{"formula": "V₄Co₅Sb₅", "sg": "I-4, #82", "case": "neutral missing Co atom (7-fold site), cell size N_atoms = 28", "xc": "r2SCAN", "mean radial displacement of the defect's first coordination shell (positive outward) [Å]": -0.051, "largest displacement magnitude among host-lattice atoms [Å]": 0.206}
{"formula": "Zn8S3Se2Te3", "sg": "Pm", "case": "neutral Te vacancy (site 2 of 3), 32-atom cell", "xc": "PBEsol", "mean radial displacement of the defect's first coordination shell (positive outward) [Å]": -0.320, "largest displacement magnitude among host-lattice atoms [Å]": 0.707}
{"formula": "Ta₂W₄Mo", "sg": "R-3m, #166", "case": "neutral missing W atom (next to 3 Mo, 4 Ta and 7 W), cell size N_atoms = 28", "xc": "r2SCAN", "mean radial displacement of the defect's first coordination shell (positive outward) [Å]": -0.027, "largest displacement magnitude among host-lattice atoms [Å]": 0.084}
{"formula": "Sc₃IrO", "sg": "Cmcm, #63", "case": "neutral missing O atom, cell size N_atoms = 30", "xc": "r2SCAN", "mean radial displacement of the defect's first coordination shell (positive outward) [Å]": 0.049, "largest displacement magnitude among host-lattice atoms [Å]": 0.057}
{"formula": "Rb₂KTlBr₄", "sg": "P2/m, #10", "case": "neutral Tl on the K site, cell size N_atoms = 32", "xc": "r2SCAN", "mean radial displacement of the defect's first coordination shell (positive outward) [Å]": 0.032, "largest displacement magnitude among host-lattice atoms [Å]": 0.035}
{"formula": "Pd₉Ni₂Au", "sg": "P4/mmm, #123", "case": "neutral missing Au atom, cell size N_atoms = 48", "xc": "r2SCAN", "mean radial displacement of the defect's first coordination shell (positive outward) [Å]": -0.059, "largest displacement magnitude among host-lattice atoms [Å]": 0.087}
{"formula": "Tl₂MnSnTe₄", "sg": "I-42m, #121", "case": "neutral Te on the Sn site, cell size N_atoms = 32", "xc": "r2SCAN", "remark": "not the ground state", "mean radial displacement of the defect's first coordination shell (positive outward) [Å]": 0.144, "largest displacement magnitude among host-lattice atoms [Å]": 0.168}
{"formula": "Sr₄Fe₃IrSi₄", "sg": "P-4m2, #115", "case": "neutral missing Fe atom (site 3 of 3), cell size N_atoms = 24", "xc": "PBEsol", "mean radial displacement of the defect's first coordination shell (positive outward) [Å]": 0.090, "largest displacement magnitude among host-lattice atoms [Å]": 0.091}